Task: estimate the r2SCAN meta-GGA result for MgAgAs-type ErPtSb (300 K).
Answer: phonon thermal conductivity 6.7 W/m-K, lattice thermal conductivity κ_pure of isotopically pure material 6.7 W/m-K, lattice thermal conductivity at a crystallite size of 100 nm 4.5 W/m-K, lattice thermal diffusivity (D_lat) 3.9 mm²/s, ρc_v 1.73 MJ/(m³ K) and heat-capacity-weighted relative anharmonic linewidth (% of phonon frequency) 0.78

Q: What does PBEsol + spin-orbit coupling give for Sc3SnB (#221)?
A: The ħω_p is 1.6 eV, the rms Fermi velocity is 0.26 ×10⁶ m/s, the D(EF) including both spins is 0.30 per eV per atom, the electron-phonon coupling parameter λep is 0.16, the λtr is 0.17 and the phonon energy at 50% of the integrated transport EPC strength λtr is 21 meV.

Q: What does r2SCAN+rVV10 and HSE06 give for hexagonal CsCuCl3 (#178) (remark: signs depend on the cell's orientation)?
A: The piezoelectric charge coefficient d14 is 2.6 pC/N.

Q: What does r2SCAN meta-GGA give for Mg2ZrN2 (#164)?
A: The resistivity temperature coefficient α at 300 K is 0.47 % per K, the electrical resistivity at 77 K is 1.0 μΩ·cm, the 8 nm wire resistivity at 300 K along the best of three axes is 25 μΩ·cm, the current-weighted carrier mean free path ℓ (300 K) is 15 nm, the Drude relaxation time at 300 K is 18 fs and the electronic thermal conductivity from the Wiedemann–Franz law at 300 K is 44 W/m-K.